## CaCuScTe3 (space group Cmcm)
r2SCAN+rVV10 results
principal EFG component V_zz at the Ca site: -1.13 ×10²¹ V/m²
EFG asymmetry (Ca): 0.29
absolute value of the nuclear quadrupole coupling constant of calcium: 1.11 MHz
highest Ca NQR frequency: 0.237 MHz
principal EFG component V_zz at the Cu site: 0.69 ×10²¹ V/m²
EFG asymmetry (Cu): 0.10

## Ag2CuNiF6 (space group P21/c)
r2SCAN+U results
principal EFG component V_zz at the Ag site: 2.85 ×10²¹ V/m²
EFG asymmetry (Ag): 0.87
principal EFG component V_zz at the Cu site: -24.8 ×10²¹ V/m²
EFG asymmetry (Cu): 0.01
absolute value of the nuclear quadrupole coupling constant of copper: 132 MHz
highest Cu NQR frequency: 66.1 MHz

## Ga4TiO8 (space group C2/m)
r2SCAN meta-GGA results
principal EFG component V_zz at the Ti site: -5.13 ×10²¹ V/m²
EFG asymmetry (Ti): 0.54
absolute value of the nuclear quadrupole coupling constant of titanium: 30.7 MHz
highest Ti NQR frequency: 6.37 MHz

## VCr3Mn2 (space group Cm)
r2SCAN meta-GGA results
principal EFG component V_zz at the V site: 0.33 ×10²¹ V/m²
EFG asymmetry (V): 0.91
absolute value of the nuclear quadrupole coupling constant of vanadium: 0.413 MHz
highest V NQR frequency: 0.081 MHz

## Rb3As2 (space group C2/c)
r2SCAN+rVV10 results
principal EFG component V_zz at the As site: 17.3 ×10²¹ V/m²
EFG asymmetry (As): 0.87
absolute value of the nuclear quadrupole coupling constant of arsenic: 130 MHz
highest As NQR frequency: 72.7 MHz

## Sc2CoPt (space group P4/mmm)
r2SCAN meta-GGA results
principal EFG component V_zz at the Sc site: 0.53 ×10²¹ V/m²
EFG asymmetry (Sc): 0.00
absolute value of the nuclear quadrupole coupling constant of scandium: 2.81 MHz
highest Sc NQR frequency: 0.601 MHz
principal EFG component V_zz at the Co site: 1.32 ×10²¹ V/m²
EFG asymmetry (Co): 0.00

## La4RuPt (space group C2/c)
r2SCAN meta-GGA results
principal EFG component V_zz at the Ru site: 3.70 ×10²¹ V/m²
EFG asymmetry (Ru): 0.02
absolute value of the nuclear quadrupole coupling constant of ruthenium: 41.1 MHz
highest Ru NQR frequency: 12.3 MHz

## KZn(HPO4)(H2PO4)·H2O (space group P-1)
r2SCAN meta-GGA results
principal EFG component V_zz at the K site: -0.99 ×10²¹ V/m²
EFG asymmetry (K): 0.63
absolute value of the nuclear quadrupole coupling constant of potassium: 1.44 MHz
highest K NQR frequency: 0.768 MHz
principal EFG component V_zz at the Zn site: 2.57 ×10²¹ V/m²
EFG asymmetry (Zn): 0.86

## CsKSeO3 (space group P-3m1)
r2SCAN meta-GGA results
principal EFG component V_zz at the Cs site: 3.82 ×10²¹ V/m²
EFG asymmetry (Cs): 0.00
absolute value of the nuclear quadrupole coupling constant of cesium: 0.317 MHz
highest Cs NQR frequency: 0.068 MHz
principal EFG component V_zz at the Se site: -32.8 ×10²¹ V/m²
EFG asymmetry (Se): 0.00

## MgGaAlS4 (space group I-4)
r2SCAN meta-GGA results
principal EFG component V_zz at the S site: 8.42 ×10²¹ V/m²
EFG asymmetry (S): 0.97
absolute value of the nuclear quadrupole coupling constant of sulfur: 14.1 MHz
highest S NQR frequency: 8.09 MHz

## TaFeNi (space group Imma)
r2SCAN meta-GGA results
principal EFG component V_zz at the Ni site: 1.49 ×10²¹ V/m²
EFG asymmetry (Ni): 0.60
absolute value of the nuclear quadrupole coupling constant of nickel: 5.83 MHz
highest Ni NQR frequency: 3.09 MHz

## Y3Mg2Pd3In (space group Amm2)
r2SCAN meta-GGA results
principal EFG component V_zz at the Mg site: 0.58 ×10²¹ V/m²
EFG asymmetry (Mg): 0.44
absolute value of the nuclear quadrupole coupling constant of magnesium: 2.79 MHz
highest Mg NQR frequency: 0.807 MHz
principal EFG component V_zz at the In site: 4.86 ×10²¹ V/m²
EFG asymmetry (In): 0.72

## TiAgAu (space group P4/nmm)
r2SCAN meta-GGA results
principal EFG component V_zz at the Ti site: 2.13 ×10²¹ V/m²
EFG asymmetry (Ti): 0.00
absolute value of the nuclear quadrupole coupling constant of titanium: 12.7 MHz
highest Ti NQR frequency: 2.72 MHz
principal EFG component V_zz at the Ag site: 1.28 ×10²¹ V/m²
EFG asymmetry (Ag): 0.00

## ZrSeI (space group Pmmn)
r2SCAN+rVV10 results
principal EFG component V_zz at the Zr site: -2.41 ×10²¹ V/m²
EFG asymmetry (Zr): 0.49
absolute value of the nuclear quadrupole coupling constant of zirconium: 10.2 MHz
highest Zr NQR frequency: 2.94 MHz
principal EFG component V_zz at the Se site: -0.69 ×10²¹ V/m²
EFG asymmetry (Se): 0.67

## Mg3Rh5B2 (space group P4/mbm)
r2SCAN meta-GGA results
principal EFG component V_zz at the B site: 0.39 ×10²¹ V/m²
EFG asymmetry (B): 0.20
absolute value of the nuclear quadrupole coupling constant of boron: 0.382 MHz
highest B NQR frequency: 0.192 MHz

## SrTiPt (space group P4/nmm)
r2SCAN meta-GGA results
principal EFG component V_zz at the Sr site: -0.73 ×10²¹ V/m²
EFG asymmetry (Sr): 0.00
absolute value of the nuclear quadrupole coupling constant of strontium: 5.41 MHz
highest Sr NQR frequency: 0.902 MHz
principal EFG component V_zz at the Ti site: 2.67 ×10²¹ V/m²
EFG asymmetry (Ti): 0.00